{"formula": "Mo3NiPt2", "sg": "P21/m", "xc": "DFT (r2SCAN)", "volume [Å³ per atom]": 14.4}
{"formula": "ZrPtSn", "sg": "F-43m", "case": "(110) surface", "xc": "DFT (r2SCAN)", "remark": "on (110), with the saddle 0.55 eV below the gas", "barrier to splitting gaseous H2 in r2SCAN [eV]": 0}
{"formula": "tetragonal Ca2 Mg1 Pd13 Si2", "sg": "#123", "case": "(115)-oriented surface", "xc": "DFT (r2SCAN)", "surface energy [J/m²]": 1.35}
{"formula": "rhombohedral C2 Hf1 Pa1", "sg": "#166", "xc": "DFT (r2SCAN)", "volume [Å³ per atom]": 14.5}